## Zr₈ZnN₄ (No. 87)
r²SCAN results
bulk modulus: 145 GPa

## RuMnLaGe₂ (No. 119)
r²SCAN results
bulk modulus: 109 GPa

## Al₂NbTi₃C₂ (No. 156)
LDA results
bulk modulus: 164 GPa

## WOF₄ (No. 79)
r²SCAN+rVV10 results
bulk modulus: 24 GPa

## NbAlO₄ (No. 113)
r²SCAN results
bulk modulus: 230 GPa

## monoclinic wolframite NbScO₄
r²SCAN results
bulk modulus: 180 GPa

## MoNb₂ (No. 139)
r²SCAN results
bulk modulus: 203 GPa

## Mg2Ag5Cd (P4/mmm)
r²SCAN+rVV10 results
bulk modulus: 89 GPa

## NbSc₇B₂₄O₄₈ (No. 1)
r²SCAN results
bulk modulus: 44 GPa

## Mo₂Y₂C₃ (No. 12)
PBEsol results
bulk modulus: 168 GPa

## CoGd₂Ge₂ (No. 12)
r²SCAN results
bulk modulus: 84 GPa

## TiPdTe₂ (No. 164)
r²SCAN+rVV10 results
bulk modulus: 91 GPa

## Zr3SiC2 (P63/mmc)
r²SCAN results
bulk modulus: 176 GPa

## V₂NiO₆ (No. 2)
r²SCAN+rVV10 results
bulk modulus: 118 GPa

## AlFe₃Mn₄ (No. 69)
r²SCAN results
bulk modulus: 120 GPa

## CuC2N3H2 (P-1)
r²SCAN+rVV10 results
bulk modulus: 39 GPa